{"formula": "rhombohedral aluminium fluoride", "case": "(101̄0) facet, 4.3 Å film", "xc": "PBEsol", "average nearest-neighbor distance ⟨dNN⟩ [angstrom]": 1.758, "film thickness measured between the outermost atomic centers [angstrom]": 4.743, "shortest interatomic distance [angstrom]": 1.655}
{"formula": "TaV₂W₃", "sg": "Cmmm, #65", "case": "(010) facet, 8.9 Å film", "xc": "LDA", "average nearest-neighbor distance ⟨dNN⟩ [angstrom]": 2.617, "film thickness measured between the outermost atomic centers [angstrom]": 6.847, "shortest interatomic distance [angstrom]": 2.582}